DFT results

With PBEsol on HSE06 geometries, we obtain for Co incorporated on the Ti sublattice (Co_{Ti}) in anatase TiO2 (charge -1, spin 2, about Cs symmetry, nucleus: O with 1 Co at 1.88 Å and 2 Ti at 1.92 to 1.97 Å, 1.88 Å from the atom with the most spin) a ¹⁷O hyperfine coupling (A_xx + A_yy + A_zz)/3 of -18.0 MHz, a ¹⁷O anisotropic HFCC A_aniso (A∥ = A_iso + 2A_aniso) of -2.56 MHz, a ¹⁷O quadrupolar coupling constant C_Q of -1.96 MHz and a site spin magnetisation (Voronoi-cell integration) of 0.213 electrons.
Calculations on a surface O atom (bonded to 2 Hf, and to C of the adsorbate; 0.8 Å below the adsorbate-free surface's top heavy atom) beside intact adsorbed HCHO on monoclinic HfO2(-111) hydroxylated to 2.3 bridged and 2.3 terminal OH groups/nm² (at a coverage of 0.76/nm²) with r2SCAN ΔSCF on r2SCAN+rVV10 geometries (remark: its lab check passed, but had no case like this; a bond of the surface opens) yield an O 1s core-level binding energy (CLBE, from the surface's pre-adsorption vacuum level, aligned to one measured peak) of 536.50 eV, an O 1s relative binding energy (substrate line set to zero) of 1.30 eV, an O 1s core-level shift excluding final-state screening, relative to the same line of the substrate of 0.77 eV and a final-state (screening) contribution to the O 1s binding energy shift from the substrate line of 0.53 eV.